First-principles data

Ta(HN(CH3)2)(N(CH3)2)4(NH) adsorbed on N-terminated ε-TaN(10-11)
functional: rev-vdW-DF2
net Bader charge of the adsorbate: -0.57 e
ΔΦ upon adsorption (1 adsorbate per 1.96 nm²): -1.36 eV
ω_max of the adsorbate (harmonic): 3370 1/cm

SiN(CH₃)₂* dissociation to N(CH₃)₂* + Si* at the (111) surface of molybdenum
functional: harmonic transition-state theory on r2SCAN+rVV10//rev-vdW-DF2
remark: the same calculation in rev-vdW-DF2 missed its lab check on barriers
log10(k_f/s⁻¹) at 200 °C: 9.2
log10(k_f/s⁻¹) at 300 °C: 9.9
log10(k_f/s⁻¹) at 400 °C: 10.5
base-10 logarithm of the per-site reverse rate constant in s⁻¹ at 300 °C and unit coverages: 4.7

CH₂C(C)C(C)CO* dissociation into CH₂C(C)CC* and CO* on Ru(0001)
functional: r2SCAN+rVV10//rev-vdW-DF2
remark: the same calculation in rev-vdW-DF2 missed its lab check
forward barrier E_a,fwd, referenced to the adsorbed reactant: 0.71 eV

amorphous InGaZnO4, In atom (bonded to 5 O; 2.73 Å from the defect) at interstitial H (charge -1; as a hydroxyl; nearest metals Ga at 2.4 Å, In at 2.5 Å, In at 2.7 Å, In at 2.9 Å and In at 3.1 Å)
functional: r²SCAN
remark: such values missed their lab check, which had only other elements; a learned potential made the glass; metals trap two of the electrons, and in HSE06 such forms are almost never as stable as charge +1; includes a lasting rearrangement of the glass
QCC C_Q for In-115: 331 MHz
electric-field-gradient (EFG) asymmetry η: 0.22

dissociative attachment process e + BCl₂I → I + BCl₂⁻ in the gas phase
functional: CCSD(T)//ωB97X-D3(BJ)
remark: not checked against measurements
thermochemical threshold E_th(0 K): 1.93 eV

amorphous Al2O3 with 7.2 OH per nm², full inhibitor layer of butanal (bound by butanal → C4H8O*), 1.11 nm² cell, 4.5 molecules per nm²
functional: r2SCAN+rVV10
remark: one patch of a glass that a learned potential made; some protons have moved; the slab has a lower form; this layer may not form
vdW surface coverage fraction: 0.92
maximum opening diameter: 1.2 angstrom
average elevation of the molecules' outermost atoms above the surface: 4.8 angstrom

amorphous SiO₂ surface with OH at an areal density of 4.1 nm⁻², C atom (in C3H9OSi; bonded to 3 H and O) of the adsorbed product of the step O-H* + SiMe3(OMe) → O-SiMe2(OMe)* + CH4, surface concentration Γ = 0.69 nm⁻²
functional: PBEsol ΔSCF on r2SCAN+rVV10 geometries
remark: not checked against measurements; one small patch, and a learned potential made the glass; the surface is metastable, as it has a lower form; the product may have lower forms
core-level C 1s binding-energy shift (relative to C bonded to 3 H and O in gaseous SiMe3(OMe)): 0.01 eV

Cu (Fm-3m), cleavage through a sheet of interstitial H in the (111) plane, 4.52 H per nm² or 1 per 4 primitive cells of the plane, neutral cell, cut between atomic planes 2.06 Å apart
functional: RPBE on rescaled r2SCAN geometries
remark: not checked against measurements
rigid ΔW_sep per H atom (doped minus pure crystal): -0.54 eV
critical stress σ_c for rigid cleavage, estimated at the r²SCAN peak-stress opening: 15.7 GPa
relative change in maximum cleavage stress with respect to the pristine crystal, estimated at the separation where the r²SCAN traction peaks: -9.6 %